[LAK on r2SCAN geometries] non-crystalline InGaZnO4, O atom (bonded to 1 Ga and 3 Zn; 2.87 Å from the defect) at an O vacancy (charge 0; the missing O was bonded to 3 In and 1 Ga; nearest metals Ga at 1.4 Å, In at 1.9 Å, In at 2.2 Å, In at 2.6 Å and Ga at 3.4 Å) (remark: such values missed their lab check; a learned potential made the glass): quadrupole coupling C_Q of ¹⁷O = -3.23 MHz
[HSE06 on r2SCAN geometries] amorphous mixed oxide of indium, gallium and zinc in the atomic proportions 5:1:6, O atom (bonded to 3 In and 1 Zn at 2.01 to 2.38 Å), quenched, defect-free, sample ID 1 (remark: such values missed their lab check; a learned potential made the glass): quadrupole coupling C_Q of ¹⁷O = 4.42 MHz
[r2SCAN] amorphous mixed oxide of indium, gallium and zinc in the atomic proportions 3:1:1, O atom (bonded to 3 In and 1 Ga; 3.56 Å from the defect) at interstitial H (charge -1; as H on metal; nearest metals In at 1.8 Å, Ga at 1.8 Å, In at 3.1 Å, Ga at 3.1 Å and In at 3.4 Å) (remark: such values missed their lab check; a learned potential made the glass; usually not the lowest form at this charge): quadrupole coupling C_Q of ¹⁷O = 2.81 MHz, field-gradient asymmetry η = 0.30
[HSE06 on r2SCAN geometries] amorphous mixed oxide of indium, gallium and zinc in the atomic proportions 1:3:6, O atom (bonded to 2 In, 1 Ga and 1 Zn; 3.32 Å from the defect) at an O vacancy holding one H (charge +1; as H on metal; the missing O was bonded to 1 In, 1 Ga and 1 Zn; nearest metals Ga at 2.0 Å, Zn at 2.3 Å, In at 2.7 Å, Zn at 3.3 Å and Zn at 3.5 Å) (remark: such values missed their lab check; a learned potential made the glass; includes a lasting rearrangement of the glass): quadrupole coupling C_Q of ¹⁷O = 4.63 MHz
[r2SCAN] amorphous In-Ga oxide (In:Ga = 1:5), O atom (bonded to 3 Ga; to 1 In and 2 Ga without the defect; 2.43 Å from the defect) at interstitial H (charge -1; as H on metal; nearest metals Ga at 1.7 Å, In at 2.0 Å, Ga at 3.1 Å, Ga at 3.2 Å and Ga at 3.2 Å) (remark: such values missed their lab check; a learned potential made the glass; usually not the lowest form at this charge; includes a lasting rearrangement of the glass): quadrupole coupling C_Q of ¹⁷O = 4.84 MHz, field-gradient asymmetry η = 0.07
[r2SCAN] amorphous In-Ga-Zn oxide (In:Ga:Zn = 1:4:1), O atom (bonded to 2 In and 2 Ga; 3.22 Å from the defect) at interstitial H (charge -1; as H on metal; nearest metals In at 1.9 Å, In at 2.0 Å, Zn at 2.8 Å, In at 2.9 Å and Ga at 3.2 Å) (remark: such values missed their lab check; a learned potential made the glass; usually not the lowest form at this charge): quadrupole coupling C_Q of ¹⁷O = 2.23 MHz, field-gradient asymmetry η = 0.13
[HSE06 on r2SCAN geometries] amorphous mixed oxide of indium, gallium and zinc in the atomic proportions 10:1:1, O atom (bonded to 4 In; 3.34 Å from the defect) at an O vacancy holding two H (charge 0; as two H on metals; the missing O was bonded to 4 In; nearest metals In at 2.1 Å, In at 2.2 Å, In at 2.3 Å, In at 2.3 Å and In at 3.4 Å) (remark: such values missed their lab check; a learned potential made the glass): quadrupole coupling C_Q of ¹⁷O = -2.63 MHz
[LAK on r2SCAN geometries] amorphous mixed oxide of indium, gallium and zinc in the atomic proportions 3:1:2, O atom (bonded to 1 Ga and 2 Zn; 3.75 Å from the defect) at interstitial H (charge -1; as a hydroxyl; nearest metals Zn at 2.3 Å, In at 2.4 Å, In at 2.7 Å, In at 2.8 Å and In at 3.0 Å) (remark: such values missed their lab check; a learned potential made the glass; metals trap two of the electrons, and in HSE06 such forms are almost never as stable as charge +1; includes a lasting rearrangement of the glass): quadrupole coupling C_Q of ¹⁷O = -4.62 MHz
[HSE06 on r2SCAN geometries] amorphous mixed oxide of indium, gallium and zinc in the atomic proportions 4:2:3, O atom (neighbours Zn at 1.96 Å (which has 4 O), Ga at 2.02 Å (3 O), Zn at 2.06 Å (4 O), In at 2.09 Å (6 O); 3.17 Å from the defect) at an O vacancy holding one H (charge -1; as H on metal; the missing O was bonded to 1 In, 1 Ga and 1 Zn; nearest metals Ga at 1.4 Å, In at 1.8 Å, Zn at 2.2 Å, In at 3.2 Å and Zn at 3.3 Å) (remark: such values missed their lab check; a learned potential made the glass; it may ionize in a larger cell; metals trap two of the electrons, and in HSE06 such forms are almost never as stable as charge +1): quadrupole coupling C_Q of ¹⁷O = 2.07 MHz, field-gradient asymmetry η = 0.79
[HSE06 on r2SCAN geometries] non-crystalline Ga2O3, O atom (bonded to 3 Ga at 1.87 to 1.97 Å) (the 2nd highest in coupling of 3 such), quenched, defect-free, sample ID 2 (remark: such values missed their lab check; a learned potential made the glass): quadrupole coupling C_Q of ¹⁷O = 6.13 MHz
[LAK on r2SCAN geometries] amorphous mixed oxide of indium, gallium and zinc in the atomic proportions 2:1:1, O atom (bonded to 2 In and 1 Ga; 1.84 Å from the defect) at an O vacancy holding two H (charge +2; as one H on metal and a hydroxyl; the missing O was bonded to 3 In; nearest metals In at 1.9 Å, In at 2.1 Å, In at 2.3 Å, In at 3.1 Å and Ga at 3.3 Å) (remark: such values missed their lab check; a learned potential made the glass; the sign means little, as η is near 1): quadrupole coupling C_Q of ¹⁷O = 3.09 MHz
[LAK on r2SCAN geometries] amorphous mixed oxide of indium, gallium and zinc in the atomic proportions 1:2:1, O atom (bonded to 1 In and 3 Zn; 3.19 Å from the defect) at an O vacancy holding one H (charge +1; as H on metal; the missing O was bonded to 1 In, 1 Ga and 1 Zn; nearest metals Ga at 1.7 Å, Zn at 1.9 Å, In at 2.9 Å, Zn at 3.5 Å and Ga at 3.5 Å) (remark: such values missed their lab check; a learned potential made the glass; includes a lasting rearrangement of the glass): quadrupole coupling C_Q of ¹⁷O = -1.67 MHz
[HSE06 on r2SCAN geometries] In-Zn-O in the amorphous phase (In:Zn at. ratio 1:1), O atom (bonded to 4 In; 2.70 Å from the defect) at interstitial H (charge -1; as a hydroxyl; nearest metals Zn at 2.5 Å, In at 2.6 Å, In at 2.7 Å, Zn at 2.8 Å and In at 2.8 Å) (remark: such values missed their lab check; a learned potential made the glass; it may ionize in a larger cell; metals trap two of the electrons, and in HSE06 such forms are almost never as stable as charge +1; includes a lasting rearrangement of the glass): quadrupole coupling C_Q of ¹⁷O = -3.08 MHz
[HSE06 on r2SCAN geometries] amorphous Ga-Zn oxide (Ga:Zn = 5:1), O atom (bonded to 3 Ga at 1.84 to 2.07 Å), defect-free, quenched sample 2 (remark: such values missed their lab check; a learned potential made the glass): quadrupole coupling C_Q of ¹⁷O = 5.53 MHz
[r2SCAN] amorphous Ga-Zn oxide (Ga:Zn = 2:1), O atom (bonded to 3 Ga; to 2 Ga without the defect; 2.57 Å from the defect) at interstitial H (charge -1; as a hydroxyl; nearest metals Ga at 2.4 Å, Ga at 2.4 Å, Ga at 2.5 Å, Ga at 2.5 Å and Ga at 2.6 Å) (remark: such values missed their lab check; a learned potential made the glass; metals trap two of the electrons, and in HSE06 such forms are almost never as stable as charge +1; the sign means little, as η is near 1): quadrupole coupling C_Q of ¹⁷O = 3.36 MHz, field-gradient asymmetry η = 0.96
[r2SCAN] amorphous In-Zn oxide (In:Zn = 1:3), O atom (bonded to 4 Zn; 3.03 Å from the defect) at interstitial H (charge -1; as a hydroxyl; nearest metals Zn at 2.2 Å, Zn at 2.4 Å, Zn at 2.4 Å, In at 2.6 Å and Zn at 2.7 Å) (remark: such values missed their lab check; a learned potential made the glass; it may ionize in a larger cell; metals trap two of the electrons, and in HSE06 such forms are almost never as stable as charge +1; includes a lasting rearrangement of the glass): quadrupole coupling C_Q of ¹⁷O = -3.11 MHz, field-gradient asymmetry η = 0.60
[r2SCAN] amorphous mixed oxide of indium, gallium and zinc in the atomic proportions 5:1:3, O atom (of a hydroxyl; neighbours Zn at 2.02 Å (which has 4 O), In at 2.30 Å (5 O), In at 2.55 Å (6 O); H at 0.975 Å; 0.97 Å from the defect) at interstitial H (charge -1; as a hydroxyl; nearest metals Zn at 2.6 Å, In at 2.6 Å, Zn at 3.0 Å, In at 3.0 Å and In at 3.2 Å) (remark: such values missed their lab check; a learned potential made the glass; it may ionize in a larger cell; metals trap two of the electrons, and in HSE06 such forms are almost never as stable as charge +1; includes a lasting rearrangement of the glass): quadrupole coupling C_Q of ¹⁷O = -5.77 MHz, field-gradient asymmetry η = 0.38
[r2SCAN] non-crystalline In2O3, O atom (bonded to 3 In at 2.10 to 2.13 Å), quenched, defect-free, sample ID 2 (remark: such values missed their lab check; a learned potential made the glass): quadrupole coupling C_Q of ¹⁷O = 5.25 MHz, field-gradient asymmetry η = 0.89
[LAK on r2SCAN geometries] In-Zn-O in the amorphous phase (In:Zn at. ratio 2:1), O atom (bonded to 3 In and 1 Zn; 3.23 Å from the defect) at interstitial H (charge +1; as a hydroxyl; nearest metals Zn at 2.3 Å, In at 2.6 Å, In at 2.6 Å, Zn at 2.6 Å and In at 2.9 Å) (remark: such values missed their lab check; a learned potential made the glass): quadrupole coupling C_Q of ¹⁷O = -1.29 MHz
[r2SCAN] amorphous mixed oxide of indium, gallium and zinc in the atomic proportions 1:3:2, O atom (bonded to 1 In, 1 Ga and 2 Zn; 2.54 Å from the defect) at an O vacancy holding one H (charge -1; as H on metal; the missing O was bonded to 1 Ga and 3 Zn; nearest metals Ga at 1.6 Å, Zn at 1.6 Å, Ga at 2.0 Å, Ga at 3.2 Å and Ga at 3.3 Å) (remark: such values missed their lab check; a learned potential made the glass; it may ionize in a larger cell; metals trap two of the electrons, and in HSE06 such forms are almost never as stable as charge +1; the sign means little, as η is near 1): quadrupole coupling C_Q of ¹⁷O = -3.29 MHz, field-gradient asymmetry η = 0.99
[r2SCAN] amorphous mixed oxide of indium, gallium and zinc in the atomic proportions 2:2:1, O atom (bonded to 1 In, 2 Ga and 1 Zn at 1.88 to 2.14 Å), quenched, defect-free, sample ID 1 (remark: such values missed their lab check; a learned potential made the glass): quadrupole coupling C_Q of ¹⁷O = 1.96 MHz, field-gradient asymmetry η = 0.84
[r2SCAN with semicore states] Ga-Zn-O in the amorphous phase (Ga:Zn at. ratio 1:2), O atom (bonded to 1 Ga and 2 Zn at 1.83 to 2.02 Å), quenched, defect-free, sample ID 1 (remark: such values missed their lab check; a learned potential made the glass): quadrupole coupling C_Q of ¹⁷O = 4.88 MHz
[r2SCAN] amorphous mixed oxide of indium, gallium and zinc in the atomic proportions 2:1:2, O atom (bonded to 2 Ga and 1 Zn; 2.90 Å from the defect) at an O vacancy holding two H (charge +2; as one H on metal and a hydroxyl; the missing O was bonded to 1 In, 1 Ga and 2 Zn; nearest metals Zn at 1.8 Å, Zn at 2.0 Å, Ga at 2.2 Å, In at 2.9 Å and Zn at 3.3 Å) (remark: such values missed their lab check; a learned potential made the glass): quadrupole coupling C_Q of ¹⁷O = 4.88 MHz, field-gradient asymmetry η = 0.32